Calculations on a surface Zr atom (bonded to 6 O, and to C of the adsorbate; 1.2 Å below the adsorbate-free surface's top heavy atom) beside the adsorbed product of the step O-Zr(NMe2)3* → O-Zr(NMe2)(NMeCH2)* + HNMe2 (earlier: Zr(NMe2)4 binds at O-H and loses NMe2 as HNMe2) on hydroxylated (1̄11) face of monoclinic-phase ZrO₂ bearing 4.5 bridging OH groups per square nanometer (coverage 0.75 per nm²) with PBEsol ΔSCF on r2SCAN+rVV10 geometries (remark: its lab check passed, but had no case like this; its calibration, in a metal, may not carry over; the product may have lower forms; less sure for a transition metal in a compound) yield a binding energy E_b of the zirconium 3d5/2 level with respect to the vacuum level of the surface without adsorbates (calibrated to one measured line) of 185.76 eV.
Calculations on the dissociation of adsorbed SiI₂N(CH₃)₂ into adsorbed SiIN(CH₃)₂ and I on Si/Ti-terminated C54 TiSi₂(131) (a < b < c setting) with harmonic transition-state theory on r2SCAN+rVV10//rev-vdW-DF2 (remark: the same calculation in rev-vdW-DF2 missed its lab check on barriers; a bond is so stretched that an adsorbate may be little more than its pieces; no saddle was found on the path) yield a log10 of the reverse reaction rate per site in s⁻¹ at unit coverages and 300 °C of -0.2.
With DFT-r2SCAN, we obtain for a freestanding 0.59 nm thick membrane with (101) surface orientation, made of MoSi₂ (I4/mmm) (6 atomic layers, both faces Si-terminated and cut 0.99 Å above the next Mo layer, with 7.4 N atoms/nm² adsorbed in an ordered layer on the top face, 300 K, current along [1-1-1]) (remark: not checked against measurements; partly reconstructed from the ideal cut; magnetic here, unlike the bulk, perhaps spuriously; functionals differ widely on its moments) a width-normalised ballistic conductance for a chemical potential shift of -0.2 eV of 3.74 G₀/nm, a width-normalised ballistic conductance for a chemical potential shift of -0.1 eV of 3.47 G₀/nm, a width-normalised ballistic conductance for a chemical potential shift of +0.1 eV of 3.54 G₀/nm and a width-normalised ballistic conductance for a chemical potential shift of +0.2 eV of 3.63 G₀/nm.
With one-shot HSE06 on r2SCAN+rVV10 orbitals and geometries, we obtain for a free-standing (100) film of 8 cation layers cut from tetragonal (P42/nmc) Hf0.5Zr0.5O2 (indexed on a 3.6 × 3.6 × 5.2 Å cell, Hf and Zr in alternate planes, with 3 H2O taken up on each face per 37 Å² cell) (remark: not checked against measurements; the bare film is only metastable; it may have no barrier to the lower form; some molecules are loosely bound and turn easily; sensitive to the arrangement of H; only metastable) an IE shift vs. bare film (from bulk E_v, avg. of both faces) of -0.59 eV.
With B3LYP-D4/C-PCM, we obtain for the aqueous cleavage of the Si-N bond of Si(NHSiH3)(NH2)2-NH2 (a cluster model of silicon nitride) by two HF (3 further explicit waters, etchant at 1 mol/L, its parts already together, associative path) (remark: this method missed its lab check; ωB97M-V's Si-N barriers are far below those from measured etch rates) a ΔG(lower → upper point) at T = 25 °C using the barrier-determining pair from ωB97M-V of 48.4 kJ mol⁻¹.
With HISS, we obtain for Ir on Al's site in wurtzite AlN (P63mc) (net spin 1 μB at charge -3 and 0 μB at charge -4) (remark: an unsure charge correction; such values missed their lab check) a spectral width of the emission at T = 0 K (h⁺ capture, initial q = -4) of 0.48 eV.
With LAK on r2SCAN geometries, we obtain for GaAlAs2 (P-4m2) with C on 3.12% of the Al sites (3.4×10²⁰ cm⁻³) (ordered alloy, periodic array of neutral dopants, at the undoped r2SCAN lattice, no spin-orbit coupling) (remark: not checked against measurements) an E_V(doped) − E_V(undoped) with the host cores aligned of 0.005 eV, a fraction of spectral weight preserved at the valence band edge of 99 %, a C contribution to the valence band maximum of 0.3 %, a minority-spin VBM minus majority-spin VBM of 0.008 eV, a change in CBM energy due to doping, with the host atom cores as reference of -0.045 eV and a CBM spectral weight of 90 %.
Calculations on the dissociation of adsorbed MoP(PF₃)₄ into adsorbed Mo(PF₃)₄ and P on Mo/N-terminated β-Mo₂N(001) with harmonic transition-state theory on rev-vdW-DF2 (remark: this method missed its lab check on barriers; a pose with a barely broken bond is lower; only an estimate, as no saddle converged) yield a log10 of the forward rate constant in s⁻¹ at 200 °C of 12.0, a log10 of the forward rate constant in s⁻¹ at 300 °C of 12.1 and a log10 of the forward rate constant in s⁻¹ at 400 °C of 12.1.
With DFT-r2SCAN, we obtain for a Ga atom (bonded to 4 O; 3.56 Å from the defect) at an O vacancy (charge +2; the missing O was bonded to 4 In; nearest metals In at 2.1 Å, In at 2.2 Å, In at 2.2 Å, In at 2.2 Å and Ga at 3.4 Å) in amorphous In-Ga oxide (In:Ga = 1:1) (remark: not checked against measurements; a learned potential made the glass; without the cell's charged background, about 0.2 eV higher per unit of positive charge; with the core hole its sign may differ) an initial-state Ga 1s core-level shift (CLS) from the mean Ga binding energy in the defect-free film of 0.14 eV and a Ga 1s binding energy shift in the initial-state approximation, relative to the same atom without the defect of 0.27 eV.
Calculations on the vacancy–C complex (V_Ni–Cᵢ) in Ni₂Si (Pnma) (vacancy on the 4c Ni site whose nearest neighbor is Si at 2.32 Å) with LAK + defect scattering theory (remark: not checked against measurements) yield a direction-averaged residual resistivity per atomic percent in the dilute limit of 25.2 μΩ cm per at.%.
Calculations on an O atom (bonded to 1 Ga and 3 Zn; 3.08 Å from the defect) at an O vacancy holding two H (charge 0; as two H on metals; the missing O was bonded to 4 Zn; nearest metals Zn at 1.6 Å, Zn at 1.8 Å, Zn at 2.3 Å, Zn at 2.6 Å and Zn at 3.4 Å) in a-GaZnO (Ga:Zn = 1:2) with DFT-r2SCAN (remark: not checked against measurements; a learned potential made the glass; with the core hole its sign may differ) yield an initial-state O 1s core-level shift (CLS) from the mean O binding energy in the defect-free film of 0.34 eV and an O 1s binding energy shift in the initial-state approximation, relative to the same atom without the defect of -0.08 eV.
Calculations on substitutional Sb on the Ta site in amorphous Ta₄N (mean over sites) with DFT-r2SCAN (remark: not checked against measurements; a learned potential made the glass; other atoms move most in some hops; some hops differ from the host atom's; only 2 sites gave a value; sites were chosen for an easy hop of the host's atom) yield a Q − Q_self for the vacancy hop, with Ta as the self-diffusing atom (barrier difference less binding) of 0.15 eV.
Calculations on reaction of adsorbed Ir(acac) with adsorbed H to give adsorbed Ir and adsorbed Hacac on Ir(100) (Hacac: acetylacetone (enol), acac: acetylacetonate) with harmonic transition-state theory on optB88-vdW//rev-vdW-DF2 (remark: the same calculation in rev-vdW-DF2 missed its lab check on barriers; the saddle is only one stage's, and another may be higher; DFT didn't follow the whole path) yield a common logarithm of the rate constant of the forward reaction in s⁻¹ per site, at 200 °C and unit coverages of -2.0, a common logarithm of the rate constant of the forward reaction in s⁻¹ per site, at 300 °C and unit coverages of 0.8, a common logarithm of the rate constant of the forward reaction in s⁻¹ per site, at 400 °C and unit coverages of 2.8 and a log10 of the reverse reaction rate per site in s⁻¹ at unit coverages and 300 °C of 4.0.
Calculations on Cd on Ga's site next to a vacancy of N in wurtzite GaN (P63mc) (charge +1, spin 1/2, about Cs symmetry, nucleus: Ga with 3 N at 1.89 Å, 3.24 Å from the atom with the most spin) with PBEsol on HSE06 geometries (remark: this charge is never the stable one; the isotropic part lacks core polarization) yield an isotropic hf interaction constant a of ⁶⁹Ga of 4.22 MHz and an anisotropic part (A∥ − a_iso)/2 of the ⁶⁹Ga hyperfine interaction of 18.9 MHz.
With DFT-r2SCAN, we obtain for the N-terminated rock-salt TaN(111) / hcp Ru(0001) junction (listed from the bottom up, matched at 3:4 surface cells, strained by up to 0.2%, each crystal's close-packed rows turned from the last one's by 30°) (remark: an idealized interface; a layer is distorted or partly rebuilt) a net Bader charge per unit area of the lower TaN of 3.7 e/nm² and a net Bader charge per unit area of the upper Ru of -3.7 e/nm².
With r2SCAN on r2SCAN+rVV10 geometries, we obtain for a C atom (bonded to 2 H, C and Zn) of intact adsorbed ZnEt2 on bare, unpassivated (001) surface of the monoclinic polymorph of HfO₂ (coverage 0.95 per nm²) (remark: the surface is metastable, as it has a lower form) a Bader atomic charge q(C) in the electronic ground state of -0.36 e, a Bader atomic charge q(C) in the core-hole final state, hole charge counted of -1.18 e and a core-hole-induced increase in the adsorbate's Bader electron count (overestimates CT) of 0.20.
With DFT-HSE06, we obtain for the H–Mg complex (Hᵢ–Mg_Al) in θ-Al₂O₃ (charge -1, spin 1/2, on the Al site with 6 O at a mean 1.93 Å, about C1 symmetry, nucleus: O with 3 Al at 1.77 to 1.87 Å, 2.26 Å from the atom with the most spin) (remark: this charge is never the stable one) a N_p↑ − N_p↓ in the atom's PAW sphere of 0.025 electrons.
Calculations on a Ga atom (bonded to 5 O; 3.94 Å from the defect) at an O vacancy with one H 3.9 Å away (charge -1; as H on metal; the missing O was bonded to 2 Ga and 2 Zn; the metals nearest to the vacant site are Ga at 1.4 Å, Ga at 1.7 Å, Ga at 2.1 Å, Ga at 3.0 Å and Ga at 3.6 Å) in a-GaZnO (Ga:Zn = 5:1) with HSE06 on r2SCAN geometries (remark: such values missed their lab check; a learned potential made the glass; metals trap two of the electrons; the sign means little, as η is near 1) yield a C_Q(⁷¹Ga) of 14.2 MHz.
Calculations on an O atom (bonded to 1 P at 1.65 Å and 1 Si at 1.67 Å with an angle of 158°; bonded to the added P; 0.1 Å into the Si from the interface) at a Si dangling bond (backed by two Si and one O) with P in place of the Si (charge 0; 0.5 Å into the Si from the interface) in a stack of Al₂O₃ layer on the (001) surface of silicon with PBEsol ΔSCF on HSE06 geometries (remark: atoms' shifts narrowly missed their lab check; one small model of the interface; includes this model's interface dipole) yield a ΔE_B(O 1s) referenced to the average line position inside the a-Al₂O₃ layer without the defect of -0.32 eV, an initial-state contribution to the O 1s core-level shift relative to the mean line position inside defect-free amorphous Al₂O₃ of 0.79 eV and an O 1s CLS, screening part (ref. mean line inside defect-free a-Al₂O₃) of -1.11 eV.
Calculations on AlH(CH₃) on the Al-terminated (110) surface of Al₃Ta precovered with 17.9 Ta/nm² (1.4 nm² cell) with rev-vdW-DF2 (remark: an adsorbed state may be short-lived) yield a net Bader charge of the adsorbate of -0.54 e, a ΔΦ_ads of -0.08 eV and a highest-frequency harmonic mode of the adsorbate of 3015 cm-1.
Calculations on Y interstitial in a-Ta₃₉Al₁₄N₄₇ (relaxed from the largest voids, mean over sites) with DFT-r2SCAN (remark: a learned potential made the glass) yield a Q_B(Y), relaxed site of 1.85 e, a V_Bader(Y) at the energy minimum of 13.3 Å³, a magnetic moment on Y at its relaxed site of 0 Bohr magnetons and a first-neighbour distance of the Y atom at its local energy minimum of 2.31 Å.
Calculations on the reaction SiIOC(CH3)(CHC(CH3)(O))* → acac* + SiI* on Co/Si-terminated CoSi2(110) (acac: acetylacetonate) with harmonic transition-state theory on rev-vdW-DF2 (remark: this method missed its lab check on barriers; the saddle has no imaginary mode on a rigid slab; the surface itself rearranges; the barrier may be too low, as DFT didn't follow the whole path) yield a log10 of the forward rate constant in s⁻¹ at 200 °C of 8.5, a log10 of the forward rate constant in s⁻¹ at 300 °C of 9.2, a log10 of the forward rate constant in s⁻¹ at 400 °C of 9.7 and a log10 of the reverse reaction rate per site in s⁻¹ at unit coverages and 300 °C of 7.0.
With LAK on r2SCAN geometries, we obtain for an H atom (neighbours Ga at 1.55 Å (which has 3 O), Zn at 1.98 Å (4 O); nearest O at 2.41 and 2.62 Å) at an O vacancy with one H 2.1 Å away (charge 0; as H on metal; the missing O was bonded to 2 In, 1 Ga and 1 Zn; the metals nearest to the vacant site are In at 1.7 Å, In at 1.8 Å, Ga at 2.5 Å, Zn at 2.6 Å and Zn at 3.2 Å) in In-Ga-Zn oxide (amorphous, 2:1:3 metal atomic ratio) (remark: not checked against measurements; a learned potential made the glass; this form is never the stable one in HSE06) a ¹H isotropic hyperfine coupling constant of 35 MHz, a smallest-magnitude principal value of the ¹H hyperfine tensor of 32.7 MHz, a principal value of A(¹H) with the second-largest magnitude of 33.3 MHz and a principal hyperfine parameter A_ii of ¹H (largest in magnitude) of 39.1 MHz.
With DFT-r2SCAN, we obtain for a Ga atom (bonded to 4 O; 3.99 Å from the defect) at interstitial H (charge -1; as H on metal; nearest metals Ga at 1.6 Å, Ga at 2.5 Å, Ga at 2.9 Å, Ga at 3.0 Å and Ga at 3.2 Å) in amorphous Ga-Zn oxide (Ga:Zn = 2:1) (remark: not checked against measurements; a learned potential made the glass; usually not the lowest form at this charge; without the cell's charged background, about 0.2 eV higher per unit of positive charge; with the core hole its sign may differ) an initial-state Ga 1s core-level shift (CLS) from the mean Ga binding energy in the defect-free film of 0.07 eV and a Ga 1s binding energy shift in the initial-state approximation, relative to the same atom without the defect of -0.01 eV.
With PBE0-D3(BJ)//ωB97X-D3(BJ), we obtain for the pre-reaction complex of the gas-phase oxidative addition IrCl₃ + Si₂H₆ → Ir(SiH₃)₂Cl₃ (triplet) (remark: not checked against measurements; strong spin-orbit coupling is left out) an enthalpy relative to the separated reactants at 298 K of -138.5 kJ mol⁻¹.
With RPBE ΔSCF on r2SCAN+rVV10 geometries, we obtain for a C atom (bonded to 2 H, C and Si) of intact adsorbed Si(nPr)(OMe)3 on bare Ru(0001) surface (coverage 0.63 per nm²) (remark: its lab check passed, but had no case like this) a C 1s BE (vs. E_F, one-point calibration to experiment) of 284.33 eV.
Calculations on a surface O atom (bonded to 2 La, and to Zr of the adsorbate; 0.2 Å below the adsorbate-free surface's top heavy atom; one of 2 alike) beside the adsorbed product of the step O-H* + O-Zr(NEtMe)3* → (O)2Zr(NEtMe)2* + HNEtMe (earlier: Zr(NEtMe)4 binds at O-H and loses NEtMe as HNEtMe) on hydroxylated (0001) surface of hexagonal La₂O₃ with 10.0 OH groups per nm² (coverage 0.83 per nm²) with r2SCAN on r2SCAN+rVV10 geometries (remark: one of several forms of this termination; the surface is metastable, as it has a lower form; the product may have lower forms; a little less sure, as it converged slowly) yield a Bader atomic charge q(O) in the core-hole final state, hole charge counted of -0.81 e.
With PW6B95-D3(BJ)//ωB97X-D3(BJ), we obtain for the reactant-side complex (gas-phase protolysis, Ti(CH₃)Cl₃ + H₂O₂ → Ti(OOH)Cl₃ + CH₄) (singlet) (remark: not checked against measurements) an enthalpy relative to the separated reactants at 298 K of -36.6 kJ mol⁻¹.
Calculations on the band of the Si-O stretch of OH bonded to Si (mixed with the motion of the slab's own bonds; bend of OH bonded to Si; the higher in wavenumber of 2 such; 6 modes per cell) at the reacting site after the step O-H* + MoOCl4 → O-MoOCl3* + HCl on low-cristobalite SiO₂(101) (single-silanol coverage: 4.9 nm⁻²) (1.6 nm² cell) with DFT-PBEsol (remark: the product may have lower forms) yield a mean bond distance of the stretching bonds of 1.630 Å.
With r2SCAN+rVV10, we obtain for the reaction N-SiH2(NEt2)* + N2H4 → N-SiH2(NHNH2)* + HNEt2 (co-reactant's ligand exchange; following N-H* + SiH2(NEt2)2 → N-SiH2(NEt2)* + HNEt2; the grafted Si is bonded to one NH of the surface) on β-Si₃N₄(0001) terminated with 6.0 NH₂ and 6.0 NH groups per nm² (1.50 nm² cell) (remark: not checked against measurements) an E_ads before reaction (negative = bound) of -0.47 eV, a reaction energy with reactants and products at infinite separation of -0.04 eV, an energy change on going from infinitely separated reactants to surface-bound products, before any desorb of -0.35 eV and an energy required to desorb the gaseous product of 0.32 eV.
With LAK on r2SCAN geometries, we obtain for an O atom (neighbours Ga at 1.90 Å (which has 4 O), In at 2.09 Å (5 O), In at 2.22 Å (6 O), In at 2.43 Å (6 O); 2.0 Å from the defect) at an O vacancy (charge +2; the missing O was bonded to 2 In and 1 Ga; nearest metals Ga at 1.7 Å, In at 2.1 Å, In at 2.3 Å, In at 3.2 Å and Ga at 3.3 Å) in In-Ga-Zn oxide (amorphous, 3:1:1 metal atomic ratio) (remark: such values missed their lab check; a learned potential made the glass) a ¹⁷O C_Q of 2.68 MHz and an asymmetry η_Q of the quadrupole coupling tensor of 0.43.
Calculations on the substitution step from [Ge(OH)₅]⁻ to [Ge(C₆H₅O)(OH)₄]⁻ in water (C₆H₆O consumed, H₂O released) (ligand, in any protonation state: phenolate) with r2SCAN-D4/SMD//B3LYP-D4 with no outer waters (remark: not checked against measurements, and ωB97M-V/SMD's mean absolute error on binding constants is 9.3 log units) yield a log K at 25 °C of 0.2.